Calculated properties

1. a-InGaZnO4 cooled at a rate of 3 × 10¹² K/s, In atom (bonded to 5 O and 1 H; to 5 O without the defect; 2.44 Å from the defect) at an O vacancy holding one H (charge -1; as H on metal; the missing O was bonded to 1 In, 1 Ga and 2 Zn; nearest metals Ga at 1.7 Å, Zn at 1.9 Å, In at 2.4 Å, Zn at 2.5 Å and Ga at 3.5 Å): LAK on r²SCAN geometries (remark: such values missed their lab check, which had only other elements; a learned potential made the glass; it may ionize in a larger cell; metals trap two of the electrons, and in HSE06 such forms are almost never as stable as charge +1) nuclear quadrupole interaction constant C_Q(¹¹⁵In) -210 MHz